First-principles data

At the HSE level, Hf4S in Pm-3m (remark: doubtful: it includes the strain energy of another functional's geometry) shows an energy of formation of -0.48 eV per atom.

At the r²SCAN level, InCu6Au in P-6m2 shows an energy of formation of -0.02 eV per atom.

At the GGA-PBEsol level, Pb4CdSe2Te3 in R3m shows an energy of formation of -0.24 eV per atom.

At the r2SCAN+D4 level, Bi2Hg3S2Cl8 in C2/m shows an energy of formation of -0.92 eV per atom.